amorphous Ga-Zn oxide (Ga:Zn = 1:2), Zn atom (bonded to 4 O at 1.94 to 2.02 Å) (the lower in coupling of 2 such), defect-free, quenched sample 7
functional: LAK on r²SCAN geometries
remark: such values missed their lab check; a learned potential made the glass
quadrupole coupling C_Q of ⁶⁷Zn: -13.9 MHz

amorphous In-Zn oxide (In:Zn = 1:2), Zn atom (bonded to 4 O at 1.89 to 2.08 Å), defect-free, quenched sample 7
functional: LAK on r²SCAN geometries
remark: such values missed their lab check; a learned potential made the glass
quadrupole coupling C_Q of ⁶⁷Zn: -26.0 MHz

non-crystalline In–Ga–Zn oxide with [In]:[Ga]:[Zn] = 2:1:3, Zn atom (bonded to 4 O; 3.83 Å from the defect) at interstitial H (charge -1; as a hydroxyl; nearest metals Zn at 2.3 Å, Zn at 2.4 Å, Ga at 2.7 Å, Zn at 2.9 Å and Ga at 3.0 Å)
functional: DFT-r2SCAN
remark: such values missed their lab check; a learned potential made the glass; it may ionize in a larger cell; metals trap two of the electrons, and in HSE06 such forms are almost never as stable as charge +1; the sign means little, as η is near 1
quadrupole coupling C_Q of ⁶⁷Zn: -23.1 MHz
field-gradient asymmetry η: 0.96

amorphous oxide of Ga and Zn in the atomic ratio 1:1, Zn atom (bonded to 4 O; 3.84 Å from the defect) at an O vacancy holding one H (charge +1; as H on metal; the missing O was bonded to 2 Ga and 1 Zn; nearest metals Ga at 1.8 Å, Ga at 2.7 Å, Zn at 3.0 Å, Zn at 3.5 Å and Ga at 3.6 Å)
functional: LAK on r²SCAN geometries
remark: such values missed their lab check; a learned potential made the glass
quadrupole coupling C_Q of ⁶⁷Zn: 19.7 MHz

non-crystalline In–Ga–Zn oxide with [In]:[Ga]:[Zn] = 2:3:1, Zn atom (bonded to 4 O; 2.52 Å from the defect) at interstitial H (charge +1; as a hydroxyl; nearest metals Ga at 2.3 Å, Zn at 2.5 Å, In at 2.6 Å, Ga at 3.0 Å and In at 3.2 Å)
functional: LAK on r²SCAN geometries
remark: such values missed their lab check; a learned potential made the glass
quadrupole coupling C_Q of ⁶⁷Zn: 17.1 MHz

non-crystalline In–Ga–Zn oxide with [In]:[Ga]:[Zn] = 1:3:6, Zn atom (neighbours O at 1.93, 2.00 and 2.05 Å; H at 1.66 Å; nearest metal Zn at 2.92 Å; 1.66 Å from the defect) at an O vacancy holding two H (charge 0; as two H on metals; the missing O was bonded to 4 Zn; nearest metals Zn at 1.8 Å, Zn at 2.1 Å, Zn at 2.4 Å, Zn at 2.8 Å and Ga at 3.4 Å)
functional: HSE06 on r²SCAN geometries
remark: such values missed their lab check; a learned potential made the glass
quadrupole coupling C_Q of ⁶⁷Zn: -14.2 MHz
field-gradient asymmetry η: 0.43

melt-quenched amorphous InGaZnO4 (quench rate 3 K/ps), Zn atom (bonded to 4 O; 2.89 Å from the defect) at an O vacancy (charge +2; the missing O was bonded to 1 In and 1 Ga; nearest metals In at 2.3 Å, Zn at 2.9 Å, Ga at 3.1 Å, In at 3.2 Å and In at 3.3 Å)
functional: HSE06 on r²SCAN geometries
remark: such values missed their lab check; a learned potential made the glass; includes a lasting rearrangement of the glass
quadrupole coupling C_Q of ⁶⁷Zn: -17.9 MHz

amorphous oxide of In and Zn in the atomic ratio 1:5, Zn atom (bonded to 3 O and 1 H; to 4 O without the defect; 1.72 Å from the defect) at an O vacancy holding two H (charge +2; as one H on metal and a hydroxyl; the missing O was bonded to 4 Zn; nearest metals Zn at 1.7 Å, Zn at 2.0 Å, Zn at 2.2 Å, Zn at 2.6 Å and In at 3.1 Å)
functional: LAK on r²SCAN geometries
remark: such values missed their lab check; a learned potential made the glass; includes a lasting rearrangement of the glass
quadrupole coupling C_Q of ⁶⁷Zn: 18.4 MHz

amorphous In-Ga-Zn oxide (In:Ga:Zn = 1:1:4), Zn atom (bonded to 4 O; 3.41 Å from the defect) at an O vacancy holding one H (charge -1; as H on metal; the missing O was bonded to 2 Ga and 2 Zn; nearest metals Zn at 1.3 Å, Ga at 1.9 Å, Ga at 2.4 Å, Zn at 2.5 Å and Zn at 2.9 Å)
functional: LAK on r²SCAN geometries
remark: such values missed their lab check; a learned potential made the glass; metals trap two of the electrons, and in HSE06 such forms are almost never as stable as charge +1
quadrupole coupling C_Q of ⁶⁷Zn: -9.4 MHz

amorphous oxide of Ga and Zn in the atomic ratio 1:5, Zn atom (bonded to 5 O at 1.98 to 2.31 Å), defect-free, quenched sample 5
functional: r²SCAN with semicore states
remark: such values missed their lab check; a learned potential made the glass
quadrupole coupling C_Q of ⁶⁷Zn: -13.1 MHz

non-crystalline In–Ga–Zn oxide with [In]:[Ga]:[Zn] = 5:1:6, Zn atom (bonded to 4 O; 3.15 Å from the defect) at an O vacancy with one H 3.2 Å away (charge -1; as H on metal; the missing O was bonded to 1 In, 1 Ga and 1 Zn; the metals nearest to the vacant site are In at 1.7 Å, In at 2.0 Å, In at 2.3 Å, Zn at 2.3 Å and Zn at 3.7 Å)
functional: DFT-r2SCAN
remark: such values missed their lab check; a learned potential made the glass; the structure isn't a minimum in HSE06; metals trap two of the electrons, and in HSE06 such forms are almost never as stable as charge +1
quadrupole coupling C_Q of ⁶⁷Zn: 41.9 MHz
field-gradient asymmetry η: 0.53

non-crystalline In–Ga–Zn oxide with [In]:[Ga]:[Zn] = 1:3:2, Zn atom (bonded to 5 O; 3.44 Å from the defect) at an O vacancy holding one H (charge -1; as H on metal; the missing O was bonded to 2 Ga and 1 Zn; nearest metals Ga at 1.6 Å, Zn at 1.7 Å, Ga at 1.9 Å, Ga at 2.9 Å and Zn at 3.4 Å)
functional: LAK on r²SCAN geometries
remark: such values missed their lab check; a learned potential made the glass; it may ionize in a larger cell; metals trap two of the electrons, and in HSE06 such forms are almost never as stable as charge +1
quadrupole coupling C_Q of ⁶⁷Zn: -18.6 MHz